Calculated properties

Crystal	Space group	Case	Method	Remark	Result
monoclinic HfO2	P2_1/c	Se incorporated on the O sublattice, 3-coordinate O site, mean O–Hf bond length 2.08 Å, spin-only moments 0 μB (charge +2) and 1 μB (charge +1)	r2SCAN	it has rearranged away from the named sites; one charge is never the lowest (negative U); from an extrapolated curve; such barriers missed their lab check, and real ones can be far lower	classical e⁻ capture barrier (CCD curve crossing, q_initial = +2) 0.13 eV
sinoite (Si2N2O)	-	O vacancy defect, M_tot = 1 μ_B at q = +1, M_tot = 0 μ_B at q = 0	DD-r2SCAN	one charge is never the lowest (negative U); from an extrapolated curve; such barriers missed their lab check, and real ones can be far lower	classical e⁻ capture barrier (CCD curve crossing, q_initial = +1) 2.46 eV; classical hole capture barrier at charge 0 from the configuration coordinate diagram 0.05 eV
wurtzite GaN	P6_3mc	complex formed by Si incorporated on the Ga sublattice and a N vacancy defect, spin-polarized, total moment 1 μB at charge state +3 and 0 μB at charge state +2, not the lowest-energy structure but a metastable one at charge state +3	r2SCAN	one charge is never the lowest (negative U); the pair isn't bound at some charges; one charge would lose its carrier to a band; from an extrapolated curve; such barriers missed their lab check, and real ones can be far lower	classical e⁻ capture barrier (CCD curve crossing, q_initial = +3) 1.14 eV; Marcus barrier height for electron trapping at the defect with charge +3 1.35 eV; activation barrier for capture of a hole at charge +2, Marcus model 0.48 eV
InGaZnO4	P2/m	complex formed by interstitial H and the O self-interstitial, cation-ordered structure, total magnetic moment 1 μB for q = 0 and 0 μB for q = -1	HSE06	one charge is never the lowest (negative U); such barriers missed their lab check, and real ones can be far lower	classical e⁻ capture barrier (CCD curve crossing, q_initial = 0) 0.00 eV; Marcus barrier height for electron trapping at the defect with charge 0 0.02 eV; classical hole capture barrier at charge -1 from the configuration coordinate diagram 0.13 eV; activation barrier for capture of a hole at charge -1, Marcus model 0.00 eV
monoclinic ZrO2	-	Te incorporated on the O sublattice, 3-coordinate O site, mean O–Zr bond length 2.09 Å, spin-only moments 0 μB (charge 0) and 1 μB (charge -1)	r2SCAN	from an extrapolated curve; such barriers missed their lab check, and real ones can be far lower	classical e⁻ capture barrier (CCD curve crossing, q_initial = 0) 0.10 eV; Marcus barrier height for electron trapping at the defect with charge 0 0.11 eV
α-quartz SiO2	P3221	B on Si's site next to a vacancy of O, net spin 1 μB at charge 0 and 0 μB at charge -1	HISS	the pair isn't bound at some charges; one vibration describes it poorly; such barriers missed their lab check, and real ones can be far lower	classical e⁻ capture barrier (CCD curve crossing, q_initial = 0) 0.38 eV; Marcus barrier height for electron trapping at the defect with charge 0 0.01 eV; classical hole capture barrier at charge -1 from the configuration coordinate diagram 2.12 eV; activation barrier for capture of a hole at charge -1, Marcus model 1.17 eV
β-Si3N4	P63/m	interstitial N, net spin 0 μB at charge -1 and 1 μB at charge -2, in a metastable form at charge -1	DD-r2SCAN	one charge is never the lowest (negative U); such barriers missed their lab check, and real ones can be far lower	classical hole capture barrier at charge -2 from the configuration coordinate diagram 2.42 eV
4H-SiC	P63mc	F on C's site next to a vacancy of Si, on the hexagonal site of C and the quasi-cubic site of Si, net spin 1 μB at charge 0 and 0 μB at charge -1	r2SCAN	such barriers missed their lab check, and real ones can be far lower	classical e⁻ capture barrier (CCD curve crossing, q_initial = 0) 0.24 eV; Marcus barrier height for electron trapping at the defect with charge 0 0.30 eV; activation barrier for capture of a hole at charge -1, Marcus model 1.61 eV
beta-Ga2O3	C2/m	Ni incorporated on the Ga sublattice, 6-coordinate Ga site, mean Ga–O bond length 2.00 Å, spin-only moments 0 μB (charge +1) and 1 μB (charge 0)	r2SCAN	the host also self-traps holes; such barriers missed their lab check, and real ones can be far lower	classical hole capture barrier at charge 0 from the configuration coordinate diagram 0.00 eV; activation barrier for capture of a hole at charge 0, Marcus model 0.00 eV
HfZrO4	Pc	Pt on Hf's site, net spin 0 μB at charge -2 and 1 μB at charge -3, in a metastable form at charge -2	HISS	it has rearranged away from the named sites; one charge is never the lowest (negative U); such barriers missed their lab check, and real ones can be far lower	classical e⁻ capture barrier (CCD curve crossing, q_initial = -2) 0.01 eV; Marcus barrier height for electron trapping at the defect with charge -2 0.01 eV
diamond cubic Si	Fd-3m	complex formed by a substitutional Au atom and interstitial H, M_tot = 1 μ_B at q = +1, M_tot = 2 μ_B at q = 0	r2SCAN	the spin is unsure; the carrier changes its orbital on the way; from an extrapolated curve; such barriers missed their lab check, and real ones can be far lower	classical e⁻ capture barrier (CCD curve crossing, q_initial = +1) 1.72 eV; classical hole capture barrier at charge 0 from the configuration coordinate diagram 0.01 eV
hafnon (HfSiO4)	-	O vacancy defect, M_tot = 1 μ_B at q = +1, M_tot = 0 μ_B at q = 0	DD-r2SCAN	one charge is never the lowest (negative U); such barriers missed their lab check, and real ones can be far lower	classical e⁻ capture barrier (CCD curve crossing, q_initial = +1) 2.00 eV; Marcus barrier height for electron trapping at the defect with charge +1 1.64 eV; classical hole capture barrier at charge 0 from the configuration coordinate diagram 1.11 eV; activation barrier for capture of a hole at charge 0, Marcus model 0.98 eV